Q: What does r²SCAN give for MnNiCo2Pd12 (No. 139) (remark: doubtful: it includes the strain energy of another functional's geometry)?
A: The energy of mixing ΔE_mix (reference states: MnCoPd6 and NiCoPd6, both in space group P4/mmm) is 1.181 meV/atom.